Compound; Symmetry; Method; Remark; Magnetic moment [μB per atom]
Ga32As8P23N; I-42m; r²SCANh; -; 0.00
SrMgSn2O6; R3; r²SCAN+rVV10; -; 0.00
Hf5As4; I4/m; DFT-r2SCAN; the magnetic order is undecided; 0.08
Pr4NiSb4; P-43m; DFT-r2SCAN; 4f moments left out; 0.00
BaCd2Te3; Pmn21; r²SCAN+rVV10; -; 0.00
CuAl; P2/m; DFT-r2SCAN; -; 0.00
Zn2Al; P4/mmm; DFT-r2SCAN; -; 0.00
TlSn2Sb; I-42d; DFT-r2SCAN; -; 0.00
TlBa2ReO6; P21/c; DFT-r2SCAN; -; 0.00
ordered inverse spinel MgGa2O4; P4122; DFT-r2SCAN; -; 0.00
Na2SiTeO6; R3; r²SCAN+rVV10; -; 0.00
Sr3Y8MnF32; Pm; r²SCAN0; the magnetic order is undecided; 0.11